Within HSE06, an O vacancy with added 2 F near the interface of SiO2 on relaxed Si0.5Ge0.5(001) (0.0 Å into the amorphous SiO2 from interface 1) (remark: one site in one model; shallow levels aren't counted) is found to have a stable charge state across the Si0.5Ge0.5 band gap of 0.00 e.